Simulation summary

## surface-hydroxylated m-HfO2(-111) (2.3 OH_t and 2.3 OH_br per nm²), surface Hf atom (bonded to 6 O and H, and to C of the adsorbate; 1.8 Å below the adsorbate-free surface's top heavy atom) beside intact adsorbed AlMe2(OiPr), areal coverage of 0.76 per square nanometer
r²SCAN on r²SCAN+rVV10 geometries results
Bader charge of Hf (ground state): 2.64 e
Bader charge of Hf (with the core hole, counting its charge): 2.76 e